When LiLaAg2P2 (space group P-3m1) is calculated with WC (remark: doubtful: the gap is so narrow that the bands may be crossed or inverted), the calculated smallest direct gap is 0.862 eV.
When Au1 La1 Zn3 (space group I4mm, no. 107) is calculated with r²SCAN+SOC, the energy of formation is -0.51 eV/atom.
When Ti6ZnSn2 (space group P-62m) is calculated with PET-MAD-S 1.6 (machine-learned potential) (remark: doubtful: it relaxed to a cell whose proportions differ from the given one's by over 8%), the lowest optical phonon at the zone centre (negative if imaginary) is 106.7 cm⁻¹.
When Ba1 F8 Pb1 Ra2 (space group P4/mmm, no. 123) is calculated with DFT (r2SCAN), the hole mass (harmonic mean over directions) is 4.176 m_e, the highest zone-centre vibration of the computed cell is 316.8 cm⁻¹ and the energy of mixing from BaRa3F8 and BaPb3F8 in the Pm-3m structure is 9.832 meV/atom.
When Mg1 S1 Se1 Zn1 (space group Cc, no. 9) is calculated with DFT (PBEsol), the energy of formation is -1.02 eV/atom.
When Al1 Cs2 Sc1 Te4 (space group C2, no. 5) (+1% biaxial strain in the (001) plane) is calculated with DFT (PBEsol), the lowest optical phonon at the zone centre (negative if imaginary) is 24.44 cm⁻¹, the mean electronic relative permittivity is 4.977 and the long-wavelength refractive index (mean over directions) is 2.231.
We ran DFT (r2SCAN) on Al1 Ga1 In1 N3 (space group P3m1, no. 156) (remark: without LO-TO splitting) and found that its top optical phonon is 764 cm-1.
When Al1 Pd2 Pt1 (space group P4/mmm, no. 123) is calculated with SG4 (remark: without LO-TO splitting), the top optical phonon is 339 cm-1.